r2SCAN predicts that Ge1 La2 P3 Pd4 (space group P-4m2, No. 115) has a G-modulus of 43.6 GPa, a Young's modulus of 117 GPa, a transverse contraction ratio of 0.35, a theoretical density of 7.88 g/cm3, a B of 127 GPa and a universal anisotropy factor AU of 0.14. r2SCAN gives Au1 O6 Pt1 Te1 (space group C2/c, No. 15) a G-modulus of 41.8 GPa, a Young's modulus of 112 GPa, a transverse contraction ratio of 0.34, a theoretical density of 8.90 g/cm3, a B of 104 GPa and a universal anisotropy factor AU of 1.5. r2SCAN predicts that Nb5 Pt1 (space group Cmmm, No. 65) has a G-modulus of 68.6 GPa, a Young's modulus of 185 GPa, a transverse contraction ratio of 0.35, a theoretical density of 10.5 g/cm3, a B of 199 GPa and a universal anisotropy factor AU of 0.23. r2SCAN+rVV10 predicts that monoclinic cesium tin chloride has a G-modulus of 5.4 GPa, a Young's modulus of 14.2 GPa, a transverse contraction ratio of 0.31, a theoretical density of 3.59 g/cm3, a B of 12.3 GPa and a universal anisotropy factor AU of 0.63. In experiments on it, the density is 3.46 g/cm³ (monoclinic, single crystal, X-ray density). r2SCAN+rVV10 gives CsSbS6 (space group P21/c) a G-modulus of 8.3 GPa, a Young's modulus of 21.0 GPa, a transverse contraction ratio of 0.27, a theoretical density of 3.25 g/cm3, a B of 14.7 GPa and a universal anisotropy factor AU of 0.32. r2SCAN predicts that C1 Hf4 N2 (space group C2/m, No. 12) has a G-modulus of 136 GPa, a Young's modulus of 339 GPa, a transverse contraction ratio of 0.24, a theoretical density of 13.2 g/cm3, a B of 220 GPa and a universal anisotropy factor AU of 0.09. r2SCAN predicts that RhPt2 (space group Immm) has a G-modulus of 98.5 GPa, a Young's modulus of 261 GPa, a transverse contraction ratio of 0.32, a theoretical density of 18.3 g/cm3, a B of 246 GPa and a universal anisotropy factor AU of 0.56. r2SCAN gives C2 Zr3 (space group R-3m, No. 166) a G-modulus of 68.2 GPa, a Young's modulus of 177 GPa, a transverse contraction ratio of 0.29, a theoretical density of 6.29 g/cm3, a B of 141 GPa and a universal anisotropy factor AU of 4.1.